DFT results

ScAlO3 in R3c, neutral Sc vacancy, 40-atom cell; PBEsol; total spin moment m$_{s}$ of the cell: 3 μ_B; max. atomic spin moment m$_{s}$: 0.381 μ_B
Bi$_{2}$Sb$_{2}$Se$_{3}$Te$_{3}$ (010) surface in Cm, no. 8, slab thickness = 4.2 Å; PET-OMat-S (machine-learned potential); surface formation energy: 0.14 J/m²
ZrTiSi$_{4}$ in F222, no. 22, Hf at the Zr position (Hf$_{Zr}$), 1 in every 6 substituted; PBEsol; substitution energy: 0.10 eV
TaW in Cmmm, (010) surface, 13.9 Å film; PBE; mean nearest-neighbor separation: 2.762 Å; distance between the top and bottom atomic planes of the slab: 11.58 Å; minimum distance between any two atoms: 2.701 Å
ZrNbCN in P4/mmm, no. 123, neutral Zr monovacancy (V$_{Zr}$), (001) biaxial strain ε = +3.6% (indexed on the ordered crystal's axes), 32 atoms per cell; PBEsol; average outward relaxation of the first-neighbor shell around the defect: 0.028 Å; largest displacement of a host atom: 0.091 Å
Cd3HgTe4 in Cm, (010) surface, 4.6 Å film; PBEsol; electron affinity χ: 3.41 eV
Ti$_{4}$Pt$_{4}$Ge$_{3}$Si in Amm2, no. 38; PBEsol; cell length a: 4.172 Å; length of lattice vector b: 8.347 Å; cell length c: 11.80 Å
Y2InGaAl2N6 in P1, Ti substituting for Y (site 1 of 2), 16.7% Ti; PBE; theoretical widest band gap in the vicinity of the Fermi level: 2.251 eV; theoretical energy gap between occupied and unoccupied states: 0.000 eV
In$_{2}$SeS in P3m1, no. 156; r2SCAN+D3(BJ)-ATM; ΔE$_{f}$: -0.70 eV/atom
α-quartz GeO$_{2}$ in P3$_{2}$21, no. 154; PBEsol; cell length a: 4.980 Å; cell length c: 5.717 Å [experimental value: a = 4.987, c = 5.652 Å (α-quartz type, 299 K)]
Mg$_{4}$Ni$_{3}$ (110) surface in C2/m, no. 12, slab thickness = 11.4 Å; AM05 (remark: doubtful: it includes the strain energy of another functional's geometry); surface formation energy: 1.29 J/m²
zinc-blende SiGe in F-43m, (110) surface, 9.8 Å film, hydrogen-capped; revTPSS (remark: doubtful: it includes the strain energy of another functional's geometry); γ (relative to bulk and molecular H$_{2}$): 0.249 J/m²
CuPt-ordered In$_{2}$PAs (11$\bar{2}$0) surface, slab thickness = 8.5 Å; PBEsol; theoretical band gap: 1.05 eV
GeSiO$_{4}$ (100) surface in Cmmm, no. 65, slab thickness = 6.1 Å; TPSS (remark: doubtful: it includes the strain energy of another functional's geometry); surface formation energy: 0.89 J/m²
MgZnBr4 in P2/m, sheet, 1 layer; PBE+D3(BJ); electron affinity χ: 3.60 eV
TaNbN in P4/nmm; LDA; mean density of states in a window of roughly ±0.2 eV centred on E$_{F}$: 0.541 states/eV per atom